Compound & Space group & Case & Theory & Remark & Result \\
\hline
monoclinic zirconium oxide & P2$_1$/c, monoclinic & pair made of C substituting for O and Ca substituting for Zr (C$_\text{O}$–Ca$_\text{Zr}$), charge -1, spin 1/2, on the O site with 3 Zr at a mean 2.09 Å, about C1 symmetry, nucleus: O with 3 Zr at 2.04 to 2.16 Å, 2.74 Å from the atom with the most spin & DD-PBE0 on HSE06 geometries & - & isotropic ¹⁷O hyperfine coupling a -7.96 MHz; axial ¹⁷O hyperfine coupling b (A∥ = a + 2b) -3.84 MHz; net spin on the atom (in its Voronoi cell) 0.031 electrons \\
rutile titania & - & Rh substituting for Ti (Rh$_\text{Ti}$), charge +2, spin 3/2, about C2 symmetry, nucleus: O with 1 Rh at 1.95 Å and 2 Ti at 1.96 to 1.99 Å, 1.95 Å from the atom with the most spin, mean of 2 alike & r²SCAN on HSE06 geometries & the ground state is unsure; in a test radical the isotropic part was over 25% off the all-electron value & isotropic ¹⁷O hyperfine coupling a -5.02 MHz; axial ¹⁷O hyperfine coupling b (A∥ = a + 2b) 3.95 MHz \\
quartz (silicon dioxide) & P3$_2$21, trigonal & pair made of Zr substituting for Si and Zr substituting for Si (Zr$_\text{Si}$–Zr$_\text{Si}$), charge -1, spin 1/2, about C1 symmetry, nucleus: O with 1 Si at 1.58 Å and 1 Zr at 1.97 Å, 3.69 Å from the atom with the most spin & PBEsol on HSE06 geometries & a lower, rearranged state exists & isotropic ¹⁷O hyperfine coupling a -20.8 MHz; axial ¹⁷O hyperfine coupling b (A∥ = a + 2b) -3.25 MHz; quadrupole coupling eQVzz/h of ¹⁷O -2.75 MHz; net spin on the atom (in its Voronoi cell) 0.065 electrons \\
cubic Y2O3 & Ia-3 & N on O's site next to a vacancy of O, charge +2, spin 1/2, about C1 symmetry, nucleus: O with 4 Y at 2.22 to 2.42 Å, 4.16 Å from the atom with the most spin & r²SCAN on HSE06 geometries & in a test radical the isotropic part was over 25% off the all-electron value & isotropic ¹⁷O hyperfine coupling a -4.79 MHz; axial ¹⁷O hyperfine coupling b (A∥ = a + 2b) -3.14 MHz \\
monoclinic HfO2 & P21/c & Ca on Hf's site next to S on O's site, charge +1, spin 1/2, on the O site with 3 Hf at a mean 2.08 Å, about C1 symmetry, nucleus: O with 4 Hf at 2.12 to 2.28 Å, 2.82 Å from the atom with the most spin & r²SCAN on HSE06 geometries & this charge is never the stable one; in a test radical the isotropic part was over 25% off the all-electron value & isotropic ¹⁷O hyperfine coupling a -5.18 MHz; axial ¹⁷O hyperfine coupling b (A∥ = a + 2b) -2.29 MHz \\
HfZrO4 & Pc & N on O's site next to Sr on Hf's site, polar orthorhombic phase, Hf and Zr in alternate (001) planes, charge +2, spin 1/2, on the O site with 2 Hf and 1 Zr at a mean 2.11 Å, about C1 symmetry, nucleus: O with 2 Zr at 2.03 to 2.17 Å and 1 Hf at 2.14 Å, 2.59 Å from the atom with the most spin & HSE06 & - & isotropic ¹⁷O hyperfine coupling a -1.61 MHz; axial ¹⁷O hyperfine coupling b (A∥ = a + 2b) -1.79 MHz; quadrupole coupling eQVzz/h of ¹⁷O 1.57 MHz; field-gradient asymmetry η 0.29; net spin on the atom (in its Voronoi cell) 0.009 electrons; net p spin on the atom (in its PAW sphere) 0.006 electrons \\
β-Ga2O3 & C2/m & Ca on Ga's site next to Li on Ga's site, charge 0, spin 1/2, on the Ga site with 4 O at a mean 1.84 Å and the Ga site with 6 O at a mean 2.00 Å, about C1 symmetry, nucleus: O with 1 O at 1.31 Å, 1 Ga at 2.18 Å and 1 Ca at 2.43 Å, with the most spin & r²SCAN on HSE06 geometries & in a test radical the isotropic part was over 25% off the all-electron value & isotropic ¹⁷O hyperfine coupling a -73.4 MHz; axial ¹⁷O hyperfine coupling b (A∥ = a + 2b) -89.9 MHz \\
theta-aluminium oxide & - & pair made of Si substituting for Al and a vacant O site (Si$_\text{Al}$–Va$_\text{O}$), charge 0, spin 1/2, on the Al site with 4 O at a mean 1.77 Å and the O site with 3 Al at a mean 1.79 Å, about C1 symmetry, nucleus: O with 1 Si at 1.75 Å and 3 Al at 1.94 to 2.10 Å, 4.46 Å from the atom with the most spin & HSE06 & - & isotropic ¹⁷O hyperfine coupling a -49.1 MHz; axial ¹⁷O hyperfine coupling b (A∥ = a + 2b) -5.21 MHz; quadrupole coupling eQVzz/h of ¹⁷O -2.80 MHz; field-gradient asymmetry η 0.30; net spin on the atom (in its Voronoi cell) 0.036 electrons; net s spin on the atom (in its PAW sphere) 0.005 electrons \\
rocksalt magnesia & - & pair made of Al substituting for Mg and Ti substituting for Mg (Al$_\text{Mg}$–Ti$_\text{Mg}$), charge 0, spin 3/2, about C2v symmetry, nucleus: O with 5 Mg at 2.00 to 2.10 Å and 1 Ti at 2.23 Å, 2.23 Å from the atom with the most spin, mean of 2 alike, the lower in isotropic coupling's size of 2 such & r²SCAN on HSE06 geometries & in a test radical the isotropic part was over 25% off the all-electron value & isotropic ¹⁷O hyperfine coupling a -6.06 MHz; axial ¹⁷O hyperfine coupling b (A∥ = a + 2b) 1.18 MHz \\
bixbyite indium sesquioxide & - & pair made of N substituting for O and Sn substituting for In (N$_\text{O}$–Sn$_\text{In}$), charge +1, spin 1/2, on the In site with 6 O at a mean 2.18 Å, about C1 symmetry, nucleus: O with 4 In at 2.16 to 2.23 Å, 2.81 Å from the atom with the most spin & r²SCAN on HSE06 geometries & in a test radical the isotropic part was over 25% off the all-electron value & isotropic ¹⁷O hyperfine coupling a -14.4 MHz; axial ¹⁷O hyperfine coupling b (A∥ = a + 2b) -9.75 MHz \\
zircon (ZrSiO$_4$) & - & Y substituting for Zr (Y$_\text{Zr}$), charge 0, spin 1/2, about C1 symmetry, nucleus: O with 1 Si at 1.64 Å and 2 Zr at 2.16 to 2.28 Å, 2.69 Å from the atom with the most spin & PBEsol on HSE06 geometries & the defect's images may have set the spin's place & isotropic ¹⁷O hyperfine coupling a -3.45 MHz; axial ¹⁷O hyperfine coupling b (A∥ = a + 2b) -2.76 MHz; quadrupole coupling eQVzz/h of ¹⁷O 2.95 MHz; net spin on the atom (in its Voronoi cell) 0.016 electrons \\
wurtzite zinc(II) oxide & P6$_3$mc, hexagonal & pair made of Ag substituting for Zn and N substituting for O (Ag$_\text{Zn}$–N$_\text{O}$), charge -1, spin 1/2, about C3v symmetry, nucleus: O with 4 Zn at 1.95 to 2.02 Å, 3.08 Å from the atom with the most spin, mean of 3 alike & HSE06 & - & isotropic ¹⁷O hyperfine coupling a -10.5 MHz; axial ¹⁷O hyperfine coupling b (A∥ = a + 2b) -2.99 MHz; quadrupole coupling eQVzz/h of ¹⁷O 0.54 MHz; field-gradient asymmetry η 0.21; net spin on the atom (in its Voronoi cell) 0.016 electrons; net s spin on the atom (in its PAW sphere) 0.001 electrons \\
rutile germanium oxide & P4$_2$/mnm, tetragonal & Rh substituting for Ge (Rh$_\text{Ge}$), charge 0, spin 1/2, about D2h symmetry, nucleus: O with 3 Ge at 1.87 to 1.92 Å, 3.46 Å from the atom with the most spin, mean of 4 alike & DD-PBE0 on HSE06 geometries & - & isotropic ¹⁷O hyperfine coupling a 0.92 MHz; axial ¹⁷O hyperfine coupling b (A∥ = a + 2b) 0.27 MHz; quadrupole coupling eQVzz/h of ¹⁷O 7.96 MHz; net spin on the atom (in its Voronoi cell) 0.001 electrons \\